Computed values

2H-tungsten(IV) selenide, Hᵢ-P_Se associate, 2H polytype, at the measured lattice, charge 0, C3v symmetry, local vibrational mode: the 3rd highest of 4 by DFT (PBEsol) => mode frequency (harmonic) 399 cm^-1
HfSiO4 [I41/amd], vacancy of Si, net spin 4 μB at charge +2 and 3 μB at charge +1, in a metastable form at charge +1 by DFT (r2SCAN) (remark: the same atoms are lower as another defect; such energies were too low in their lab check) => vertical optical emission energy, conduction band to defect, charge +2 before capture 4.75 eV, E_abs for hole photoemission to the valence band from q = +2 (vertical) 1.24 eV
an extra Mo atom in amorphous TiO2, charge +6, Fermi level at mid-gap, mean over cells' lowest sites by DD-PBE0 on r2SCAN geometries (remark: not checked against measurements; a learned potential made the glass) => incorporation energy relative to an isolated Mo atom -10.73 eV
isolated Y⁰–W⁰ atom pair, lowest electronic state found, unrestricted calculation by scalar-relativistic r2SCAN => expectation value of the S² operator with the atoms 0.8 Å apart 0.75, expectation value of the S² operator with the atoms 0.9 Å apart 0.75, expectation value of the S² operator with the atoms 1 Å apart 0.75, expectation value of the S² operator with the atoms 1.1 Å apart 0.75, expectation value of the S² operator with the atoms 1.2 Å apart 0.76, expectation value of the S² operator with the atoms 1.3 Å apart 0.75
gaseous Cu(CO)2⁻, triplet, anion of: dicarbonylcopper by ωB97M-V//ωB97X-D3(BJ) (remark: the singlet is spin-contaminated, so the true gap is probably about twice this) => ΔE(triplet → singlet) excluding zero-point energy 0.12 eV
HCOOH* dissociation to CHOH* + O* on Br/Mo(110) with 5.3 Br atoms/nm², periodic surface cell of 1.12 square nanometres by rev-vdW-DF2 (remark: this method missed its lab check on clean surfaces' barriers; the layer rearranges into a higher form than its reference, and a lower one may exist; an adsorbed state may be short-lived; the barrier may be too high, as the path starts above the reactants' lowest state) => transition-state energy relative to the separately adsorbed products 1.21 eV
Pca2_1 ZrO₂ (111) slab in vacuum (8 cation layers), polar axis along c, 4 O per surface replaced by 2 F each, per 46 Å² cell by one-shot HSE06 on r2SCAN+rVV10 orbitals and geometries (remark: this method missed its lab check; the k-mesh can miss a band edge) => ionization energy from the bulk VBM at the positive polar surface 8.60 eV, ionization energy from the bulk VBM at the negative polar surface 10.49 eV
amorphous In-Ga-Zn oxide (In:Ga:Zn = 1:1:2), O atom (bonded to 2 In and 2 Zn at 1.91 to 2.20 Å), defect-free, quenched sample 3 by LAK on r2SCAN geometries (remark: such values missed their lab check; a learned potential made the glass; the sign means little, as η is near 1) => C_Q (e²qQ/h) of ¹⁷O -1.76 MHz
amorphous InGaZnO₄ with 6.9 OH per 100 Å² of surface, tricarbonyl(trimethylenemethane)ruthenium adsorbed, supercell area 1.16 nm², p_gas = 10 Pa by transition-state theory on ωB97M-V//r2SCAN+rVV10 (remark: not checked against measurements; one patch of a glass that a learned potential made; the slab has a lower form) => log10 of the fractional coverage of physisorbed or chemisorbed intact molecules in equilibrium with the gas at 250 °C, not counting reactions -6.3
an isolated pair of neutral Ba and Pb atoms, lowest electronic state found, spin-unrestricted by scalar-relativistic r2SCAN => expectation value of the S² operator with the atoms 0.4 Å apart 0.00, expectation value of the S² operator with the atoms 0.45 Å apart 0.00, expectation value of the S² operator with the atoms 0.5 Å apart 0.00, expectation value of the S² operator with the atoms 0.6 Å apart 0.00, expectation value of the S² operator with the atoms 0.7 Å apart 1.00, expectation value of the S² operator with the atoms 0.8 Å apart 2.32
surface reaction CH₂OH_ads → CH₂_ads + OH_ads over Rh(211) by r2SCAN+rVV10//rev-vdW-DF2 (remark: the same calculation in rev-vdW-DF2 missed its lab check; the slab's lower magnetic state isn't used) => activation energy from the adsorbed reactant 0.89 eV
the reaction HI* → H* + I* on Al-terminated Al3Ti(110) by harmonic transition-state theory on rev-vdW-DF2 (remark: this method missed its lab check on barriers; the saddle has no imaginary mode on a rigid slab) => log10 of the forward rate constant in s⁻¹ at 200 °C 12.6, log10 of the forward rate constant in s⁻¹ at 300 °C 12.4, log10 of the forward rate constant in s⁻¹ at 400 °C 12.4, log10 k_b (s⁻¹ per site, unit coverages) at 300 °C 0.9, log₁₀ of the surface reaction probability per collision from the gas phase at 300 °C -0.1
β-Si₃N₄(0001) surface with 6.0 NH₂/nm² and 6.0 NH/nm², reaction N-AlMe(OiPr)* + NH3 → N-Al(NH2)(OiPr)* + CH4 (co-reactant's ligand exchange; following N-H* + AlMe2(OiPr) → N-AlMe(OiPr)* + CH4; the grafted Al is bonded to one N and two NH2 of the surface), 1.50 nm² simulation cell by ωB97M-V//r2SCAN+rVV10 with a CCSD(T) cluster correction (remark: not checked against measurements) => E_ads of the unreacted molecule (negative = bound) -0.35 eV, reaction energy after desorption of the gaseous product, relative to the separated reactants -0.89 eV, ΔE_rxn from the separated reactants to the adsorbed products, prior to desorption -1.05 eV, product desorption energy 0.17 eV
gas-phase dissociation C4F10⁻ (much stretched) → n-C4F9⁻ + F, parent molecule: decafluorobutane by ωB97M-V//ωB97X-D3(BJ) (remark: not checked against measurements) => dissociation energy at 0 K 3.19 eV
amorphous HfO2 with 6.7 OH per nm², reaction Hf(NMe2)4 → HfC8H24N4(H)* (in which the surface's O-H bond parts, with what it took from the surface in brackets; Hf(NMe2)4 = tetrakis(dimethylamido)hafnium) at a full inhibitor layer of 1,2,4-triazole (bound by triazole + OH* → C2H2N3* + H2O; 4.2 per nm²), less one molecule per cell,, 1.19 nm² cell, gas at 10 Pa by transition-state theory on optB88-vdW//r2SCAN+rVV10 (remark: not checked against measurements; one patch of a glass that a learned potential made; other bonds change too; the product can fall back, so it assumes a further step that takes 1 s; with estimated vibrations) => log10 of net reaction events per site per second at 150 °C, disregarding competing reactions 3.7, log10 of net reaction events per site per second at 250 °C, disregarding competing reactions -0.9, log10 of net reaction events per site per second at 350 °C, disregarding competing reactions -4.1
amorphous In-Ga-Zn oxide (In:Ga:Zn = 2:1:1), O atom (neighbours Ga at 1.84 Å (which has 3 O), In at 2.13 Å (6 O), In at 2.15 Å (6 O); 3.07 Å from the defect) at an O vacancy (charge 0; the missing O was bonded to 1 In, 1 Ga and 1 Zn; nearest metals Zn at 1.5 Å, Ga at 1.7 Å, In at 2.1 Å, Ga at 2.9 Å and Zn at 3.5 Å) by r2SCAN with a full core hole (remark: such values missed their lab check; a learned potential made the glass) => E_onset(with defect) − E_onset(without defect) for the same atom's O K-edge absorption -0.42 eV, shift in the center of gravity of the O K-edge absorption relative to the same atom without the defect 0.13 eV
α-aluminum(III) oxide [R-3c], point defect Br_O by DD-RSH-CAM (remark: a further charge may be stable; a lower state may be missing; this method missed its lab check) => lower end of the stable charge-state range -1 e
TiO₂/SiO₂ superlattice (rutile phase, (110) stacking), 2 and 1 cation planes in turn, stress-free, space group Cmcm, the ideal rutile cell's axes a ≤ b, single domain at 0 K and fixed strain by r2SCAN+rVV10 with PBEsol's Born charges and ε∞ (remark: this method missed its lab check; functionals give different space groups; one mode may be slightly unstable; undoped rutile TiO2 comes out much too soft) => avg. static dielectric constant κ 78.5, ε_⊥(ω = 0) normal to the layers 34.0, static κ along the a axis 42.5, static dielectric constant along b 42.5, static permittivity ε_c 150
the aqueous equilibrium [Fe(C2H3O2)(H2O)5]²⁺ ⇌ [Fe(C2H3O2)(OH)(H2O)4]⁺ + H⁺, ligand, in any protonation state: acetate by ωB97M-V/SMD//B3LYP-D4 with no outer waters and a literature proton hydration energy (remark: this method missed its lab check; the method's mean absolute error on like measurements is 4.1 log units) => dissociation constant (pKa, 25 °C) -3.1, standard molar Gibbs energy of reaction at 25 °C -17.6 kJ/mol
gas-phase dissociation InMe2(CF3) → InMe(CF3) + CH3 by B2GP-PLYP-D3(BJ)//ωB97X-D3(BJ) (remark: not checked against measurements) => bond dissociation energy D_0 2.65 eV
Y-substituted polar orthorhombic ZrO₂ with Y on 6.25% of cation sites and 1.56% of the O sites vacant to compensate it, (111) layer biaxially strained by -1%, one Zr₃₀Y₂O₆₃ quasirandom cell, no configurational averaging by r2SCAN+rVV10 (remark: not checked against measurements) => mean static k value at fixed strain 24.5, low-frequency dielectric constant along the growth direction at constant strain 24.7, direction-averaged optical permittivity 4.97, static k value along the long a-axis at fixed strain 20.6, static dielectric constant along b at fixed strain 25.4, low-frequency dielectric constant along [001], the polar axis, at constant strain 27.6
orthorhombic antipolar Hf₀.₂₅Zr₀.₇₅O₂ (space group No. 61, Pbca) containing uncompensated oxygen vacancies on 3.12% of the O sublattice, cell and ions relaxed to zero stress, single Zr₂₄Hf₈O₆₂ SQS cell by r2SCAN+rVV10 => average volume per cation 33.33 Å3
gaseous GaCl2(dmae), name: dichloro(2-dimethylaminoethoxo)gallium by binary-encounter-Bethe (BEB) theory on Hartree-Fock orbitals with an ωB97M-V threshold (remark: not checked against measurements) => total electron-impact ionization cross section at the peak 21.4 Å², electron kinetic energy at the ionisation cross-section peak (E_peak) 80 eV
amorphous In2O3, O atom (bonded to 3 In; 2.92 Å from the defect) at an O vacancy holding one H (charge +1; as H on metal; the missing O was bonded to 4 In; nearest metals In at 2.0 Å, In at 2.5 Å, In at 2.6 Å, In at 3.0 Å and In at 3.7 Å) by DFT (r2SCAN) (remark: such values missed their lab check; a learned potential made the glass) => C_Q (e²qQ/h) of ¹⁷O 5.67 MHz, η_Q 0.40